We ran RPBE ΔSCF on r²SCAN+rVV10 geometries on a C atom (bonded to O and 2 C, and to Si of the surface) of intact adsorbed hexafluoroacetylacetone (enol) on clean C54 TiSi2(001) surface (at a coverage of 0.64/nm²) (remark: its lab check passed, but had no case like this; the thin slab distorts; the surface is metastable, as it has a lower form) and found that its Fermi-referenced C 1s XPS binding energy calibrated to a single measured peak is 286.75 eV. We ran ωB97M-V//ωB97X-D3(BJ) on the gas-phase dissociative electron attachment e⁻ + ZnMe(O2CH) → Zn(O2CH) + CH3⁻ (remark: not checked against measurements) and found that its thermochemical threshold at 0 K is 3.11 eV. When the aqueous oxidation of the Si-Si bond of SiH2-SiH2 in the ring SiH2(SiH2)3 (a cluster model of amorphous silicon) by H2O2 (3 further explicit waters, etchant at 1 mol/L, an alternative to the lowest path found, multistep oxidation) is calculated with DLPNO-CCSD(T)/CBS//B3LYP-D4 plus ωB97M-V/SMD solvation (remark: this method missed its lab check), the ΔG‡(25 °C, largest rise from reactants or any earlier minimum) is 119.8 kJ mol⁻¹. When the aqueous cleavage of the Si-O bond of SiH(OH)2-OSiH3 (a cluster model of hydrogen silsesquioxane) by water (helped by H3PO4) (explicit solvation by 3 further H2O, 1 mol dm⁻³ etchant, by an associative mechanism) is calculated with ωB97M-V/SMD//B3LYP-D4 (remark: this method missed its lab check), the ΔG‡(25 °C, largest rise from reactants or any earlier minimum) is 83.3 kJ mol⁻¹, the decadic logarithm of the Eyring–Polanyi rate per bond in s⁻¹ at 25 °C with etchant at 1 mol dm⁻³ is -1.8 and the log_10 of the second-order transition-state theory rate constant per bond in M⁻¹ s⁻¹ (25 °C, dilute limit) is -1.8. We ran PBEsol ΔSCF on r²SCAN geometries on a substitutional Ga impurity complexed with a substitutional Te impurity in silicon-I (charge +1, atom: Si with 3 Si at 2.34 to 2.35 Å and 1 Te at 2.60 Å, 2.6 Å from the defect) (remark: such values missed their lab check; one k-point can split like atoms by about 0.3 eV; the frozen core may make Si's shifts 10 to 20% too large) and found that its binding-energy shift of the Si 2p photoemission peak from its position in the defect-free material is 0.87 eV. We ran harmonic transition-state theory on r²SCAN+rVV10//rev-vdW-DF2 on the bond scission of adsorbed BHF2 that gives BF2* and H* on iridium (111) (remark: the same calculation in rev-vdW-DF2 missed its lab check on barriers; no saddle was found on the path; a reactant or product has no intact minimum) and found that its log10 of the backward rate constant in site⁻¹ s⁻¹ at 300 °C and unit coverages is 2.1. When the aqueous oxidation of the Si-P bond of SiH2(OH)-PH2 (a cluster model of phosphorus-doped silicon) by HO2⁻ (stepwise oxidation mechanism, 3 additional explicit waters, etchant concentration 1 mol/L) is calculated with ωB97M-V/SMD//B3LYP-D4 (remark: this method missed its lab check; the change with temperature is unreliable), the ΔG‡(80 °C, largest rise from reactants or any earlier minimum) is 49.2 kJ mol⁻¹ and the decadic logarithm of the Eyring–Polanyi rate per bond in s⁻¹ at 80 °C with etchant at 1 mol dm⁻³ is 5.6. We ran r²SCAN+rVV10 with HSE06 band edges on Ru on Mo's site in 2H-MoSe2 (P63/mmc) (remark: less sure for a partly filled d or f shell) and found that its E(+/0) - E_VBM is 0.62 eV, its donor ionization energy (+/0) is 0.78 eV, its acceptor ionization energy (0/-) is 1.21 eV and its E_CBM - E(0/-) is 0.19 eV. When an In atom (bonded to 5 O at 2.06 to 2.25 Å) in amorphous InGaZnO4 of low density (5.24 g/cm³) (defect-free, quenched sample 5) is calculated with r²SCAN with semicore states (remark: such values missed their lab check, which had only other elements; a learned potential made the glass), the ¹¹⁵In quadrupole coupling C_Q (eQV_zz/h) is -169 MHz. When gaseous ZrCl2I (name: dichloroiodozirconium) is calculated with ωB97X-D3(BJ), the harmonic vibrational wavenumber (mode 1 of 6, in increasing order) is 51 1/cm, the harmonic vibrational wavenumber (mode 2 of 6, in increasing order) is 65 1/cm, the harmonic vibrational wavenumber (mode 3 of 6, in increasing order) is 82 1/cm, the harmonic vibrational wavenumber (mode 4 of 6, in increasing order) is 244 1/cm, the harmonic vibrational wavenumber (mode 5 of 6, in increasing order) is 401 1/cm and the harmonic vibrational wavenumber (mode 6 of 6, in increasing order) is 433 1/cm. We ran B2GP-PLYP-D3(BJ)//ωB97X-D3(BJ) on the gas-phase dissociative ionization e⁻ + AlHMe2 → AlMe2 + H⁺ + 2 e⁻ (remark: not checked against measurements) and found that its thermochemical threshold at 0 K is 17.12 eV. We ran rev-vdW-DF2 on SiH* on Mo(110) and found that its net Bader charge of the adsorbate is -0.33 e, its work function shift on adsorption at 1 adsorbate per 1.12 nm² is 0.04 eV and its highest harmonic wavenumber of the adsorbate is 2080 1/cm. We ran HSE06 on r²SCAN+rVV10 geometries on Si-substituted Pbca Hf0.5Zr0.5O2 (antipolar orthorhombic), Si/(all cations) = 6.25% (lattice-matched to the polar phase's (001) plane under -2% biaxial strain, own minimum-energy orientation, cation disorder from a single Hf15Zr15Si2O64 SQS) (remark: not checked against measurements) and found that its ΔE_HOMO relative to the polar Pca2_1 film, aligned at the anions is 0.04 eV and its CBO with respect to the polar Pca21 film, aligned at the anions is -0.20 eV. When a Pca2_1 HfO2 (101) slab in vacuum (8 cation layers) (c-axis polarization, per 36 Å² cell: 1 extra F⁻ on the positive side, 1 extra H⁺ on the negative side) is calculated with one-shot HSE06 on r²SCAN+rVV10 orbitals and geometries (remark: not checked against measurements), the E_surf (mean of both faces, relative to the crystal and free HF at 0 K) is 1.15 J/m², the total energy referenced to the bulk monoclinic (P21/c) crystal and isolated HF molecules at T = 0 K is 397.7 meV per cation, the energy of the parent bulk crystal relative to the bulk monoclinic (P21/c) phase is 71.9 meV per cation and the energy of reaction of the pristine film with HF, per charge pair formed on its faces (negative if exothermic) is -3.561 eV. When the acid dissociation [Ag(C3H4N2)(H2O)3]⁺ ⇌ [Ag(C3H4N2)(OH)] + 2 H2O + H⁺ in water (ligand, in any protonation state: pyrazole) is calculated with LC-ωPBE-D3(BJ)/SMD//B3LYP-D4 with no outer waters and a literature proton hydration energy (remark: the same calculation in ωB97M-V/SMD missed its lab check; the method's mean absolute error on like measurements is 4.1 log units), the pK_a at 25 °C is 8.7. We ran HSE06 on an interstitial Fe atom in wurtzite gallium nitride (charge +3, spin 5/2, about C3v symmetry, nucleus: Ga with 4 N at 1.93 to 1.99 Å, 3.87 Å from the atom with the most spin, mean of 3 alike) (remark: the isotropic part lacks core polarization) and found that its ⁶⁹Ga A-tensor eigenvalue of least magnitude is -1.72 MHz, its gallium-69 hyperfine parameter along the principal axis of second-strongest coupling is -2.50 MHz and its principal value of A(⁶⁹Ga) with the greatest magnitude is -2.88 MHz. We ran HSE06 on As on Si's site next to interstitial O in 4H-SiC (P63mc) (4H polytype, charge 0, spin 1/2, on the quasi-cubic site of Si, about C1 symmetry, nucleus: Si with 4 C at 1.88 to 1.89 Å, 2.73 Å from the atom with the most spin) (remark: this charge is never the stable one; probably depends on the cell's size; rough, as it's sensitive to the k-mesh; the isotropic part lacks core polarization) and found that its ²⁹Si A-tensor principal component of least magnitude is -24.3 MHz, its intermediate-magnitude principal value of the ²⁹Si hyperfine tensor is -24.5 MHz and its silicon-29 hyperfine interaction along the principal axis of strongest coupling is -29.9 MHz. We ran RPBE//rev-vdW-DF2 on the reaction CCCCC* → CCCC* + C* on Al/Ni-terminated NiAl(110) and found that its activation barrier relative to the adsorbed reactant is 1.68 eV. We ran r2SCAN on an O atom (bonded to 2 In and 2 Zn; 3.09 Å from the defect) at an O vacancy (charge 0; the missing O was bonded to 2 In and 2 Zn; nearest metals Zn at 2.1 Å, In at 2.3 Å, Zn at 2.3 Å, In at 2.5 Å and Zn at 2.9 Å) in non-crystalline In–Ga–Zn oxide with [In]:[Ga]:[Zn] = 5:1:6 (remark: such values missed their lab check; a learned potential made the glass; it may ionize in a larger cell) and found that its ¹⁷O quadrupole coupling constant (C_Q) is -3.18 MHz and its EFG asymmetry parameter η is 0.51. When Si-N hydrolysis in SiF3-NHSiH3 (SiN cluster model, aqueous, F⁻-assisted) (explicit solvation by 3 further H2O, 1 mol dm⁻³ etchant, by an associative mechanism) is calculated with ωB97M-V/C-PCM//B3LYP-D4 (remark: this method missed its lab check; the change with temperature is unreliable; another path, with a much lower barrier, may be taken instead; ωB97M-V's Si-N barriers are far below those from measured etch rates), the decadic logarithm of the Eyring–Polanyi rate per bond in s⁻¹ at 80 °C with etchant at 1 mol dm⁻³ is 2.0. We ran rev-vdW-DF2 on the band of the rock of CH3 bonded to N (the 3rd highest in wavenumber of 4 such; one mode per cell) at the reacting site after the step O-H* + O-Hf(C5H5)(NMe2)2* → (O)2Hf(C5H5)(NMe2)* + HNMe2 (earlier: HfCp(NMe2)3 binds at O-H and loses NMe2 as HNMe2) on OH-terminated amorphous SiO2 (4.1 OH nm⁻²) (cell covering 1.5 square nanometres) (remark: such values missed their lab check in r2SCAN+rVV10; one small patch, and a learned potential made the glass; the product may have lower forms) and found that its ν̃_harm is 1076 1/cm. When a free pair of neutral manganese and yttrium atoms (most stable electronic state found within the spin-unrestricted approach) is calculated with scalar-relativistic r²SCAN, the ⟨S²⟩(R = 0.25 Å) is 2.01, the ⟨S²⟩(R = 0.3 Å) is 6.01, the ⟨S²⟩(R = 0.35 Å) is 6.01, the ⟨S²⟩(R = 0.4 Å) is 6.01, the ⟨S²⟩(R = 0.45 Å) is 1.01 and the ⟨S²⟩(R = 0.5 Å) is 2.01. When a Zn atom (neighbours O at 1.91, 1.98 and 2.06 Å; nearest metal Zn at 2.86 Å; 1.83 Å from the defect) with the most spin in its sphere at an O vacancy (charge +1; the missing O was bonded to 4 Zn; nearest metals Zn at 1.8 Å, Zn at 1.9 Å, Zn at 2.0 Å, Zn at 2.3 Å and Ga at 3.5 Å) in non-crystalline In–Ga–Zn oxide with [In]:[Ga]:[Zn] = 1:1:4 is calculated with LAK on r²SCAN geometries (remark: not checked against measurements; a learned potential made the glass; the isotropic part lacks core polarization; this form is never the stable one in HSE06), the a_iso(⁶⁷Zn) is 219 MHz, the principal ⁶⁷Zn hyperfine coupling constant of smallest magnitude is 208 MHz, the principal ⁶⁷Zn HFCC (middle in magnitude) is 210 MHz and the largest-magnitude principal value of the ⁶⁷Zn hyperfine tensor is 238 MHz. When dissociation of adsorbed cyclo[CH(O)CHCH2CH2CHCH] into cyclo[CH(O)CHCH2CHCHCH]* and H* on Rh(211) is calculated with harmonic transition-state theory on r²SCAN+rVV10//rev-vdW-DF2 (remark: the same calculation in rev-vdW-DF2 missed its lab check on barriers; the slab's lower magnetic state isn't used), the log10 of the forward rate coefficient in s⁻¹ at 200 °C is 12.0, the log10 of the forward rate coefficient in s⁻¹ at 300 °C is 12.1, the log10 of the forward rate coefficient in s⁻¹ at 400 °C is 12.2 and the log10 of the backward rate constant in site⁻¹ s⁻¹ at 300 °C and unit coverages is 5.7. We ran transition-state theory on PBE0-D3(BJ) with Lindemann falloff on the gas-phase reaction CH3CH(CH3)OH → CH3CHCH2 + H2O (remark: the same calculation in ωB97M-V missed its lab check on main-group rates) and found that its log10 k (s⁻¹) at 300 °C in 100 Pa N2 is -10.5. We ran transition-state theory on r²SCAN+rVV10 with PBEsol's prefactor on a single Mo adatom at a close-packed step on the Ta(110) surface (remark: this method missed its lab check on barriers; the program warned about an electronic state; the slab's magnetism may be an artefact; the prefactor is assumed, and may be tenfold off) and found that its per-path rate constant for interlayer exchange down the step at 25 °C is 3.6e+06 s⁻¹, its per-path rate constant for interlayer exchange down the step at 100 °C is 5.3e+07 s⁻¹, its per-path rate constant for interlayer exchange down the step at 250 °C is 1.1e+09 s⁻¹ and its per-path rate constant for interlayer exchange down the step at 400 °C is 6.1e+09 s⁻¹. When the Al/Sc-terminated Al3Sc(111) surface with adsorbed Al(CH3CH(CH2)CH3)3Br is calculated with rev-vdW-DF2, the net Bader charge of the adsorbate is -0.95 e, the work function shift on adsorption at 1 adsorbate per 2.03 nm² is -0.19 eV and the highest harmonic wavenumber of the adsorbate is 3004 1/cm. We ran B2GP-PLYP-D3(BJ)//ωB97X-D3(BJ) on gaseous GaH3(CO) (name: carbonyltrihydridogallium) (remark: not checked against measurements) and found that its vertical IE is 10.72 eV, its adiabatic IP is 9.73 eV, its electron affinity (adiabatic) is 0.50 eV and its E(neutral) − E(anion) at the anion's equilibrium geometry is 1.43 eV. We ran r²SCAN on r²SCAN+rVV10 geometries on the reaction Si-N + H2O → Si-OH + H-N of one molecule with one Si-N bond in hydrogenated amorphous SiCN with 21 atomic percent hydrogen (simulated as Si46N32C26H28) (one bond chosen as representative, 1.79 Å long, coordination 4 N at the attacked Si and 3 Si at the leaving N, angles to the bond at that N 115° and 124°) (remark: barely checked against measurements; the glass is a bond-switching model; other bonds change too; this glass's gap and easiest reactions may be those of defects; probably about 0.2 eV too low, to judge by coupled cluster on molecules; includes the molecule's move from another atom, where it may react more easily) and found that its activation energy relative to the molecule's lowest-energy state next to the bond is 1.48 eV. We ran ωB97X-D3(BJ) on a ligand-transfer intermediate in the gas-phase reaction RhCl(CO)2 + AlH3 → RhH(CO)2 + AlH2Cl (singlet spin state, old bonds retained alongside the new) and found that its rhodium–chlorine distance for the bond that the reaction cleaves is 2.39 Å, its bond order (Mayer) of the Rh–Cl bond broken on going from reactants to products is 0.45, its aluminum–hydrogen distance for the bond that the reaction cleaves is 1.77 Å, its bond order (Mayer) of the Al–H bond broken on going from reactants to products is 0.41, its d(Rh–H) for the bond formed by the reaction is 1.68 Å and its Mayer bond order of the Rh–H bond formed in the reaction is 0.49. When a C atom (in C2H5; bonded to 2 H and C, and to Si of the surface) of reacted GaEt3 (split into C4H10Ga (on Co and Si) and C2H5 (on Si)) on clean CoSi2(111) surface with Si–Co–Si trilayer termination (at a coverage of 0.91/nm²) is calculated with r²SCAN on r²SCAN+rVV10 geometries (remark: other products may be lower), the ground-state partial charge on C from Bader analysis is -0.64 e, the atoms-in-molecules (AIM) charge on C with the core vacancy present and its charge counted is -1.34 e and the Bader electrons gained by the adsorbate upon core-hole creation (overestimates the charge transfer) is 0.50. When a Ru atom (in C10H9Ru; bonded to 8 C, and to 2 Al and 2 Ru of the surface) of reacted RuCp2 (split into C10H9Ru (on Al and Ru) and H (on Ru)) on bare RuAl(110) (coverage 1.00 per nm²) is calculated with PBEsol ΔSCF on r²SCAN+rVV10 geometries (remark: not checked against measurements; other products may be lower; less sure for a transition metal in a compound), the core-level Ru 3d5/2 binding-energy shift (relative to Ru bonded to 10 C in gaseous RuCp2, after adding the adsorbate-free surface's work function) is -0.92 eV.